Simulation summary

According to DFT (r2SCAN), hydrogen at an interstitial site near the junction of monoclinic-phase HfO2(001) and amorphous SiO2 (amorphous SiO2 layer, 6.3 Å away from interface 1, bonded to 1 oxygen when the charge is +1 and to 1 silicon when it is -1) (remark: one site in one model; a metastable level in HSE06; the same calculation in HSE06 missed its lab check) has a transition level above valence band of monoclinic HfO2 (+1/0) of 3.70 eV.